Simulation summary

According to SOGGA, a sheet of InGaSTe (remark: doubtful) has an electron affinity of 4.4 eV.

According to DFT-r2SCAN, the (010) LaBiO<sub>2</sub>Se surface (P2<sub>1</sub>/m) (film thickness 8.1 Å) has an electron affinity of 1.8 eV.

At the DFT-HSE06 level, the (010) In<sub>5</sub>P<sub>2</sub>As<sub>2</sub>Sb surface (Cm) (film thickness 6.5 Å) shows an electron affinity of 4.3 eV.

According to DFT (LDA), the (11-20) surface of InAl3P2Sb2 (P3m1) (10.4 Å film) has an electron affinity of 4.1 eV.

At the HSEsol+SOC level, the (100) CsAsF<sub>4</sub> surface (C2) (film thickness 15.2 Å) shows an electron affinity of 1.6 eV.

According to DFT-HSE06, the (100) Mg<sub>2</sub>HgZnSe<sub>4</sub> surface (I-42m) (film thickness 11.9 Å) has an electron affinity of 3.9 eV.

At the optPBE-vdW level, the (11-20) MgTlO<sub>6</sub>I surface (P312) (film thickness 10.4 Å) shows an electron affinity of 7.1 eV.

According to r2SCAN+rVV10, the (11-20) surface of Sc2GeTe (P63/mmc) (4.0 Å film) has an electron affinity of 4.5 eV.

At the DFT-PBEsol level, the (11-20) PbSnTe<sub>2</sub> surface (R3m) (film thickness 6.6 Å) shows an electron affinity of 4.1 eV.

According to DFT-PBEsol, a sheet of Pt<sub>3</sub>TeSe<sub>5</sub> (remark: doubtful) has an electron affinity of 4.4 eV.

At the r2SCAN+SOC level, the (001) surface of InBr2 (Pnna) (5.2 Å film) shows an electron affinity of 3.4 eV.

According to N12-SX, a sheet of RhPoAt (C2/m) (layer number N = 1) has an electron affinity of 3.4 eV.